First-principles data

r2SCAN+rVV10 run on polar orthorhombic (Pca21) Hf0.5Zr0.5O2 with Mg on 3.12% of the cation sites and compensating vacancies on 1.56% of the O sites, clamped to the polar phase's (001) plane at -2% biaxial strain, in its own lowest orientation, one quasi-random Zr16Hf15MgO63 cell (remark: not checked against measurements) finished: energy relative to the polar Pca21 film = -25.1 meV per formula unit
HSE06 on r2SCAN+rVV10 geometries run on monoclinic Hf0.5Zr0.5O2, space group P21/c, film constrained in plane to the (001) net of the polar phase, biaxially strained by -3%, own lowest-energy orientation, alloy modeled by one Hf16Zr16O64 SQS (remark: not checked against measurements) finished: energy relative to the polar Pca21 film = -54.0 meV per formula unit
r2SCAN+rVV10 run on polar orthorhombic HfO2 (space group Pca2₁), polar-phase (101) in-plane lattice, ε_∥ = +2%, this phase in its lowest-energy epitaxial orientation (remark: not checked against measurements) finished: energy relative to the polar Pca21 film = 0.0 meV per formula unit
HSE06 on r2SCAN+rVV10 geometries run on monoclinic (P21/c) HfO2 with Sr on 3.12% of the cation sites and compensating vacancies on 1.56% of the O sites, clamped to the polar phase's (111) plane at -2% biaxial strain, in its own lowest orientation, one quasi-random Hf31SrO63 cell (remark: not checked against measurements; the monoclinic phase is strongly distorted) finished: energy relative to the polar Pca21 film = -12.8 meV per formula unit